{"formula": "Ru₄Nb₅Si₄", "sg": "I4/m", "xc": "r2SCAN meta-GGA", "volume [A^3/atom]": 15.1}
{"formula": "AlSrF₅", "sg": "P2₁/c", "case": "beryllium on the aluminum site, lattice site 4e (0.3, 0.21, 0.66), growth environment where the defect forms most readily", "xc": "r2SCAN with HSE06 band edges", "defect formation energy at the valence band maximum (q = +2) [eV]": 2.00, "defect formation energy at the valence band maximum (q = +1) [eV]": 1.41, "defect formation energy at the valence band maximum (q = 0) [eV]": 2.62, "defect formation energy at the valence band maximum (q = -1) [eV]": 4.47}
{"formula": "PdZnLa₂O₆", "sg": "P2₁/c", "case": "lanthanum antisite on the zinc site", "xc": "HSE06 hybrid DFT", "remark": "further charges may be stable", "(0/+) CTL above the VBM [eV]": 2.50, "(0/+) CTL below the CBM [eV]": 0.44}
{"formula": "alpha-Al2O3", "sg": "R-3c", "case": "C on O's site next to interstitial Cu", "xc": "PBE0", "remark": "a level of C_O–Cu_i may be missing", "metastable (+/2+) CTL above the VBM [eV]": 2.78}
{"formula": "orthorhombic Nb₂Ni₄O₉ (001) surface", "sg": "Pbcn", "case": "top layer a half-occupied layer of Ni, then O", "xc": "r2SCAN+U", "surface energy σ [J m⁻²]": 1.52}
{"formula": "Mn₃Zn₃O₈", "sg": "C2/m", "xc": "r2SCAN meta-GGA", "net magnetization [T]": 0.87}
{"formula": "HfGeS (100) surface", "sg": "P4/nmm", "case": "top layer a half-occupied layer of HfGeS, then HfGeS", "xc": "r2SCAN meta-GGA", "outward relaxation of surface Hf atoms relative to the slab center [angstrom]": -0.50, "outward relaxation of surface S atoms relative to the slab center [angstrom]": -0.01, "outward relaxation of surface Ge atoms relative to the slab center [angstrom]": 0.06}
{"formula": "NbTa₂O₇F (110) surface", "sg": "Cmmm", "case": "top layer a half-occupied layer of F, then O, from the bulk band edges", "xc": "r2SCAN meta-GGA", "ionization potential (IP) [eV]": 7.84}
{"formula": "GdP5", "sg": "P21/m", "case": "(10-1) surface, ending in 2 P over GdP2, from the bulk band edges", "xc": "HSE06 hybrid DFT", "conduction band minimum below the vacuum level [eV]": 5.32}
{"formula": "CaC2-type BaO₂", "case": "hydrogen in an interstitial position", "xc": "HSE06 hybrid DFT", "(-/+) CTL above the VBM [eV]": 1.08, "(-/+) CTL below the CBM [eV]": 2.74}
{"formula": "CaBa₂F₆", "sg": "Immm", "case": "oxygen on the fluorine site, 8l site at (0, 0.23, 0.15)", "xc": "r2SCAN with HSE06 band edges", "emission linewidth at 300 K for electron capture by the 0 charge state [eV]": 0.71}
{"formula": "Mn₂SiP₄O₁₄ (001) surface", "sg": "C2/c", "case": "top layer O, then O and P", "xc": "r2SCAN+U", "outward relaxation of surface O atoms relative to the slab center [angstrom]": -0.08}
{"formula": "CaAl2Si2-type Cd₂BaAs₂", "case": "potassium on the barium site, at the defect's most favorable μ limit", "xc": "r2SCAN+rVV10 with HSE06 band edges", "defect formation energy at the valence band maximum (q = 0) [eV]": 0.16, "defect formation energy at the valence band maximum (q = -1) [eV]": 0.17}
{"formula": "half-Heusler BiAuCa (110) surface", "case": "top layer BiAuCa, then BiAuCa", "xc": "r2SCAN+rVV10", "half the trace of the surface stress tensor (tensile positive) [N/m]": 0.9}
{"formula": "Sn₂Sb₂Te₅", "sg": "P3̄m1", "xc": "r2SCAN+rVV10", "computed single-layer band gap [eV]": 0.57, "computed monolayer bandgap with SOC [eV]": 0.31}
{"formula": "ordered Ba₀.₅Sr₀.₅O", "sg": "R3̄m", "case": "strontium vacancy, at the defect's most favorable μ limit", "xc": "r2SCAN with HSE06 band edges", "remark": "further charges may be stable", "defect formation energy at the valence band maximum (q = 0) [eV]": 3.62, "defect formation energy at the valence band maximum (q = -1) [eV]": 3.86, "defect formation energy at the valence band maximum (q = -2) [eV]": 4.89}